Calculated properties

Crystal	Symmetry	Functional	D(E_F) [per eV per atom]
BaPt2ZnGa	I-4m2	r2SCAN	0.44
orthorhombic HfCrCo	No. 74	r2SCAN	0.69
monoclinic Y2Mg3Pd2	No. 12	r2SCAN	0.48
monoclinic Nb2NiRh2	No. 12	r2SCAN	0.85
LaPd2SnBi	P4/nmm	r2SCAN	0.39
tetragonal Fe3Rh4	No. 139	r2SCAN	0.52
rhombohedral Nb3Fe8Ga	No. 160	r2SCAN	0.79
tetragonal MnPd6Ge	No. 123	r2SCAN	0.66
tetragonal MgNi7P2	No. 139	r2SCAN	0.41
rhombohedral RbCu4P2	No. 166	r2SCAN	0.23
cubic RuGe	No. 221	r2SCAN	0.18
rhombohedral Ba4La3YTe8	No. 166	r2SCAN+rVV10	0.48
tetragonal Nd2WC2	No. 136	r2SCAN	0.46
MnNi3Al2	P-3m1	r2SCAN	0.53
YbPdTl	P-62m	r2SCAN	0.82
triclinic YbCdP2O7	No. 2	r2SCAN	0.32
monoclinic Ca8NiCu2	No. 12	r2SCAN+rVV10	0.74
rhombohedral La2Pt7	No. 166	r2SCAN	0.85
YCu3Pd4O12	Im-3	r2SCAN+U	0.24
orthorhombic Co4Al3Ge	No. 47	r2SCAN	0.26
cubic Cs4KHg3F12	No. 229	r2SCAN	0.30
orthorhombic Sc2Rh5Si3	No. 36	r2SCAN	0.36
Y2SnSe	I41/amd	r2SCAN+rVV10	0.17
CaLa3C	P21/c	r2SCAN	0.65